Simulation summary

rhombohedral I6LaNa2Tl [No. 146] (at a pressure of 3 GPa) was studied in r2SCAN, where its volumetric strain equals -14.05 %.
rhombohedral MgO6Sc2Sn [No. 146] (at a pressure of 4 GPa) was studied in r2SCAN, where its volumetric strain equals -2.216 %.
SnGeSi4 [P3m1] (at 2 GPa) was studied in r2SCAN, where its volumetric strain equals -2.362 %.
hexagonal STeTi [No. 187] (at a pressure of 4.5 GPa) was studied in r2SCAN+D3(BJ), where its volumetric strain equals -9.079 %.
1T-NbSe2 [P-3m1] (at 4 GPa) was studied in rVV10, where its volumetric strain equals -7.195 %.
trigonal Mg2STe [No. 156] (at a pressure of 1 GPa) was studied in r2SCAN, where its volumetric strain equals -2.074 %.
Within r2SCAN, 8H-CSi (at a pressure of 5 GPa) is found to have a volumetric strain of -2.090 %.
Within r2SCAN, hexagonal BMg3N3 [No. 176] (at a pressure of 12 GPa) is found to have a volumetric strain of -6.877 %.